Computed values

formula; case; functional; remark; lower bound on log₁₀(r_TiN(100)/r_Si3N4) at 350 °C; upper bound on log10(r_TiN(100)/r_Si3N4) at 350 °C
bare TiN(100) versus amorphous Si3N4 with 4.3 NH2 and 4.3 NH per nm²; "initial uptake of bis(ethylcyclopentadienyl)ruthenium after the inhibitor trimethoxy(phenyl)silane (100 Pa; a full layer wherever it stays), precursor at 10 Pa"; transition-state theory on r²SCAN+rVV10 (no better than guessing on published processes); "this method missed its lab check on sticking probabilities; first steps on ideal surfaces, not a film's selectivity; one patch of a glass that a learned potential made; the limits are for a further step that takes 1 s or no time; the slab has a lower form; this approach missed its lab check on selectivity; uptake on Si3N4 is rough; uptake on TiN(100) may be too low"; 11.4; 15.0